Simulation summary

We ran HSE06 on PbSn3S4 (Cmmm) and found that its formation energy is -0.38 eV/atom.
We ran r2SCAN on Ba2Ge3Si (P-6m2) and found that its formation energy is -0.48 eV/atom.
We ran PBEsol on GdNiO3 (R-3c) and found that its formation energy is -2.25 eV/atom.
We ran mBEEF on SrCa2P2 (P-3m1) and found that its formation energy is -1.30 eV/atom.
When Zn4TeSeCl4 (C2/m) is calculated with r2SCAN+rVV10, the formation energy is -0.92 eV/atom.
When La2OSe2 (Ibam) is calculated with LDA, the formation energy is -2.64 eV/atom.
When PtNi2Ge4 (R-3m) is calculated with r2SCAN, the formation energy is -0.27 eV/atom.
We ran r2SCAN on YSi2NbO8 (I-4) and found that its formation energy is -3.11 eV/atom.
When CaAg2AlS4 (I-42m) is calculated with PBEsol, the formation energy is -0.90 eV/atom.
When La2Rh4NiPdB2 (I4/mmm) is calculated with SevenNet-l3i5 (machine-learned potential), the formation energy is -0.65 eV/atom.
We ran HSE06 on Mo2PtPd3 (Pmm2) and found that its formation energy is -0.20 eV/atom.
When Zn4SeS2Te (Cm) is calculated with r2SCAN+SOC (remark: doubtful: it includes the strain energy of another functional's geometry), the formation energy is -0.79 eV/atom.
When Sr2CaSbBr2Cl (P4/mmm) is calculated with optB88-vdW, the formation energy is -2.04 eV/atom.
We ran PBEsol on Ra2MgSeO6 (Fm-3m) and found that its formation energy is -2.02 eV/atom.
We ran RPA@r2SCAN on HfTiMoPd (P4mm) and found that its formation energy is -0.42 eV/atom.
We ran r2SCAN on Ga2Al2PAs3 (R3m) and found that its formation energy is -0.56 eV/atom.